Computed values

Q: What does GGA-PBE give for NiCuAl in I4mm, no. 107 (+2% biaxial strain in the (100) plane, other dimensions held)?
A: The density of states within about 0.2 eV of the Fermi energy is 0.483 states/eV per atom, the ⟨vF⟩ is 6.110 10⁵ m/s, the strain energy per atom is 9.691 meV atom⁻¹ and the mean in-plane stress (negative in compression) is 5.853 GPa.

Q: What does DFT-LDA give for AuInO2 in P3m1, no. 156?
A: The density of states within about 0.2 eV of the Fermi energy is 0.538 states/eV per atom and the ⟨vF⟩ is 1.118 10⁵ m/s.

Task: estimate the r²SCAN+rVV10 result for Sn2C3Si3 in Pm, no. 6.
Answer: density of states within about 0.2 eV of the Fermi energy 0.234 states/eV per atom

Task: estimate the r²SCAN result for CaZrCd4Sb4 in P2/m, no. 10 (remark: doubtful).
Answer: density of states within about 0.2 eV of the Fermi energy 0.257 states/eV per atom